DFT results

Calculations on C$_{20}$H$_{24}$As$_2$Cl$_2$O$_4$S$_4$ (space group P-1) with HSE06 hybrid DFT yield a calculated VBM–CBM gap of 3.26 eV.

Calculations on CdZn$_4$Te$_4$S (space group Imm2) with HSE06 hybrid DFT yield a calculated VBM–CBM gap of 2.02 eV.

Calculations on Ni$_3$Pt (space group Cmcm) with r2SCAN meta-GGA yield a calculated VBM–CBM gap of 0.00 eV.

With HSE06 hybrid DFT, we obtain for rubidium cadmium trichloride (space group Pnma) a calculated VBM–CBM gap of 5.12 eV.

Calculations on Mg2FeRuAs2 (space group C2/m) with r2SCAN meta-GGA yield a calculated VBM–CBM gap of 0.00 eV.

With r2SCAN meta-GGA, we obtain for ErMnSn$_2$ (space group Pbam) (remark: 4f levels left out) a calculated VBM–CBM gap of 0.00 eV.

With HSE06 hybrid DFT, we obtain for C$_{18}$H$_{15}$Cl$_2$N$_3$O$_2$ (space group P-1) a calculated VBM–CBM gap of 4.11 eV.

With HSE06 hybrid DFT, we obtain for K$_2$CaCdSb$_2$ (space group P-4m2) a calculated VBM–CBM gap of 1.37 eV.

Calculations on Tb$_3$Si$_2$S$_8$I (space group C2/c) with HSE06 hybrid DFT (remark: 4f levels left out) yield a calculated VBM–CBM gap of 3.39 eV.

With HSE06 hybrid DFT, we obtain for Pr2CoTiO6 (space group P21/c) (remark: 4f levels left out) a calculated VBM–CBM gap of 3.78 eV.

Calculations on Na$_2$TlCaF$_8$ (space group Pmmm) with HSE06 hybrid DFT yield a calculated VBM–CBM gap of 0.00 eV.

With HSE06 hybrid DFT, we obtain for C$_8$H$_{11}$ClN$_4$S (space group P-1) a calculated VBM–CBM gap of 3.84 eV.

With HSE06 hybrid DFT, we obtain for MoCoGa (space group F-43m) a calculated VBM–CBM gap of 0.30 eV.

Calculations on RaNb$_2$O$_6$ (space group P2$_1$/c) with HSE06 hybrid DFT yield a calculated VBM–CBM gap of 4.11 eV.

Calculations on Zn2GaCr3Te8 (space group R-3m) with HSE06 hybrid DFT yield a calculated VBM–CBM gap of 0.09 eV.

Calculations on Zn(NH$_3$)$_2$Cl$_2$ (space group Ima2) with r2SCAN+rVV10 yield a calculated VBM–CBM gap of 4.89 eV.